formula, symmetry, theory, remark, result
Pd2GeO6, Pnnm, r2SCAN, -, field gradient Vzz (Ge) 3.45 ×10²¹ V/m²; field gradient's asymmetry (Ge) 0.88; quadrupole coupling size (Ge) 16.3 MHz; highest NQR line (Ge) 2.54 MHz
Mo3Al2Ge4, C2, r2SCAN, "metallic, and in good metals electrons carry most of the heat", bulk over shear modulus 1.40; longitudinal sound speed 6.67 km/s; transverse sound speed 4.04 km/s; mean sound speed 4.46 km/s; Debye temperature 539 K; minimum lattice thermal conductivity 1.4 W/(m K)